Simulation summary

formula & system & method & remark & result \\
\hline
clean TiN(100) surface & surface Ti atom (bonded to 5 N, and to C of the adsorbate; 0.1 Å below the adsorbate-free surface's top heavy atom; one of 2 alike) beside intact adsorbed CF, surface coverage 0.86 nm⁻² & PBEsol ΔSCF on r²SCAN+rVV10 geometries & its lab check passed, but had no case like this; at best metastable, as a reacted form is lower & XPS chemical shift of Ti 2p3/2 from the substrate component 0.05 eV \\
Si0.5Ge0.5(100), with OH on each dimer's Si and H on its Ge, on alternate sides of the row & Ti atom (in Cl3Ti; bonded to 3 Cl, and to O of the surface) of the adsorbed product of the step O-H* + TiCl4 → O-TiCl3* + HCl, coverage 0.82 per nm² & HSE06 ΔSCF on r²SCAN+rVV10 geometries & not checked against measurements; one random arrangement of the alloy; the product may have lower forms; less sure, as electrons probably drifted into a level that the hole pulls down; less sure for a transition metal in a compound & Ti 2p3/2 core-level shift with respect to Ti bound to 4 Cl atoms in gaseous TiCl4 -3.50 eV \\
pristine (001) facet of C54-type TiSi2 & surface Ti atom (bonded to H and 8 Si, and to C of the adsorbate; level with the adsorbate-free surface's top heavy atom) beside intact adsorbed dicobalt hexacarbonyl tert-butylacetylene, surface coverage 0.64 nm⁻² & r²SCAN ΔSCF on r²SCAN+rVV10 geometries & its lab check passed, but had no case like this; the thin slab distorts; the surface is metastable, as it has a lower form; partly dissociated, with a bond stretched by over 18% & XPS chemical shift of Ti 2p3/2 from the substrate component 0.40 eV; initial-state component of the Ti 2p3/2 binding energy shift with respect to the substrate line 0.53 eV; final-state (screening) contribution to the Ti 2p3/2 binding energy shift from the substrate line -0.13 eV \\
pristine Co(0001) & Ti atom (bonded to 4 Cl, and to Co of the surface) of intact adsorbed TiCl4, surface coverage 1.19 nm⁻² & RPBE ΔSCF on r²SCAN+rVV10 geometries & not checked against measurements; about the mean of a spin-split line; less sure for a transition metal in a compound & XPS chemical shift of Ti 2p3/2 vs. Ti bonded to 4 Cl in TiCl4(g) (adsorbate-free surface work function added) -5.47 eV \\
hydroxylated anatase TiO2(001), with 4.7 terminal OH per nm² & surface Ti atom (bonded to 5 O, and to N of the adsorbate; 1.6 Å below the adsorbate-free surface's top heavy atom) beside intact adsorbed HNMe2, coverage 0.78 per nm² & HSE06 ΔSCF on r²SCAN+rVV10 geometries & the real surface's full reconstruction is left out; at best metastable, as a reacted form is lower; less sure for a transition metal in a compound & XPS chemical shift of Ti 2p3/2 from the substrate component -0.23 eV \\
Ir(111), with a quarter layer of O in fcc hollows (2×2) & Ti atom (bonded to 4 I, and to O and 2 Ir of the surface) of intact adsorbed TiI4, coverage 0.98 per nm² & PBEsol ΔSCF on r²SCAN+rVV10 geometries & not checked against measurements; at best metastable, as a reacted form is lower; a bond of the surface opens; less sure for a transition metal in a compound & core-level Ti 2p3/2 binding-energy shift (relative to Ti bonded to 4 I in gaseous titanium tetraiodide, after adding the adsorbate-free surface's work function) -2.40 eV \\
Si(100)(2×1) with 0.5 ML OH and 0.5 ML H paired on each dimer, with OH confined to one side of the row & Ti atom (bonded to 4 Br, and to O of the surface) of intact adsorbed TiBr4, surface coverage 0.85 nm⁻² & PBEsol ΔSCF on r²SCAN+rVV10 geometries & not checked against measurements; the surface is metastable, as it has a lower form; less sure, as electrons probably drifted into a level that the hole pulls down; less sure for a transition metal in a compound & Ti 2p3/2 core-level shift with respect to Ti bound to 4 Br atoms in gaseous TiBr4 -2.72 eV \\